Computed values

(100)-oriented RbNaO surface (P4/nmm), 4.0 Å film
functional: PBEsol
surface formation energy: 0.2 J/m^2